Computed values

Q: What does HSE06 give for NiMnSe₂ (101̄1) (P3̄m1) (terminated by a half layer of Ni over Se, from the bulk band edges)?
A: The E_vac − E_CBM is 4.33 eV.

Task: estimate the r²SCAN+U result for the (01-12) surface of MgMn(CO3)2 (R-3) (ending in half a plane of O over half a plane of C2O2, half a plane of O and MgMn, from the bulk band edges).
Answer: E_vac − E_CBM 2.68 eV